First-principles data

AsAu₃Te₄ (space group No. 31) | r²SCAN+rVV10 | magnetization M 0.00 μB per atom
Sc4GeS2 (space group Cmcm) | r2SCAN | formation energy -1.54 eV per atom